Simulation summary

## interstitial Sn in amorphous Ni55W45, initially placed in the largest voids and relaxed, averaged over sites
r²SCAN results
remark: not checked against measurements; a learned potential made the glass
E_sol (ref. bulk Sn): 0.45 eV

## trinickel silicide in #221, Cu-on-Ni substitution (Cu_Ni), element-rich limits at μi = μi(pure element) or where a vacancy formation energy reaches zero, other compounds neglected
PBEsol on r2SCAN geometries results
remark: not checked against measurements
solution energy of Cu under Ni-rich conditions, relative to bulk Cu: 0.44 eV
solution energy of Cu under Si-rich conditions, relative to bulk Cu: -0.27 eV

## trinickel aluminide in #221, interstitial N atom (N_i), ground-state site, N–Ni coordination number 6, nitrogen uptake from NH3 with H2 evolution
r²SCAN results
remark: not checked against measurements; run without spin, though r2SCAN would give the crystal moments
energy of solution ΔE_sol (ZPE not included): 0.72 eV
ZPE-corrected solution energy: 0.32 eV

## iridium monosilicide in #62, Pd-on-Si substitution (Pd_Si)
PBEsol on r2SCAN geometries results
remark: not checked against measurements
Pd impurity formation energy, referenced to bulk Pd and bulk Si: 3.01 eV

## NbSi2 in P6222, Cd on Si's site
RPBE on r2SCAN geometries results
remark: not checked against measurements
Cd impurity formation energy, referenced to bulk Cd and bulk Si: 2.22 eV

## titanium monosilicide in #62, Br at a vacancy trap on the Ti sublattice, Br coordinated by 4 Si + 4 Ti, Si host atoms displaced from ideal positions, incl. vacancy formation energy, Br supplied by HBr with H2 given off, removed Ti referred to pure Ti
RPBE on rescaled r2SCAN geometries results
remark: not checked against measurements
energy of solution ΔE_sol (ZPE not included): 5.68 eV
solution energy with zero-point vibrational energy (ZPVE) evaluated at the r2SCAN level: 5.69 eV

## divanadium nitride in #162, Ag-on-vanadium substitution (Ag_V), element-rich limits at μi = μi(pure element) or where a vacancy formation energy reaches zero, other compounds neglected
optB86b-vdW on r2SCAN geometries results
remark: not checked against measurements
solution energy of Ag under V-rich conditions, relative to bulk Ag: 4.24 eV
solution energy of Ag under N-rich conditions, relative to bulk Ag: 2.59 eV

## dimolybdenum carbide in #60, Ge-on-C substitution (Ge_C), element-rich limits at μi = μi(pure element) or where a vacancy formation energy reaches zero, other compounds neglected
RPBE on r2SCAN geometries results
remark: not checked against measurements
solution energy of Ge under Mo-rich conditions, relative to bulk Ge: 3.74 eV
solution energy of Ge under C-rich conditions, relative to bulk Ge: 4.28 eV

## Ni2Al3 in P-3m1, Ir on Al's site, the lowest of the inequivalent sites
PBEsol on r2SCAN geometries results
remark: not checked against measurements
Ir impurity formation energy, referenced to bulk Ir and bulk Al: 1.32 eV

## molybdenum mononitride in #62, interstitial Zn atom (Zn_i)
optB86b-vdW on r2SCAN geometries results
remark: not checked against measurements; the perfect host can distort, which makes this less sure
dissolution energy of Zn, referenced to bulk Zn: 7.22 eV

## interstitial Ni in amorphous TiSi2O6, charge state +3, EF at midgap, averaged over the lowest-energy site of each cell
r²SCAN results
remark: not checked against measurements; a learned potential made the glass; the glass settled further in some cells; charge or spin leaves the guest in some cells; an electronic state is unsure
E_sol (ref. bulk Ni): 2.80 eV
solution energy relative to an isolated Ni atom: -1.79 eV

## a-LaAlO3, one N2 molecule, lowest-energy interstitial site of one cell, centre 2.5 Å from the nearest pristine host atom, shortest contact with the host N···O 2.54 Å
PBE0-D3(BJ) on r2SCAN+rVV10 geometries results
remark: not checked against measurements; a learned potential made the glass
incorporation energy relative to the isolated gas species (negative if bound): 0.63 eV

## niobium nitride in #187, interstitial Pt atom (Pt_i)
PBEsol on r2SCAN geometries results
remark: not checked against measurements; it pushes an atom of N off its site
dissolution energy of Pt, referenced to bulk Pt: 11.47 eV

## nickel monosilicide in #62, C at a vacancy trap on the Ni sublattice, C adjacent to 4 Si and 1 Ni, E_f(vacancy) included, reference states: C(diamond) for the solute, pure Ni for the removed atom
r²SCAN results
remark: not checked against measurements
energy of solution ΔE_sol (ZPE not included): 3.35 eV

## zirconium diboride in #191, O at a vacancy trap on the B sublattice, O adjacent to 1 B, including the cost of creating the vacancy, H2O as O source with H2 as by-product, elemental reservoir for the removed B
r²SCAN results
remark: not checked against measurements
energy of solution ΔE_sol (ZPE not included): 3.89 eV
ZPE-corrected solution energy: 3.68 eV

## interstitial Ru in amorphous SrTiO3, in the 0 charge state, mean over the most stable site of each cell
r2SCAN+rVV10 on r2SCAN geometries results
remark: not checked against measurements; a learned potential made the glass
E_sol (ref. bulk Ru): 2.55 eV
solution energy relative to an isolated Ru atom: -4.12 eV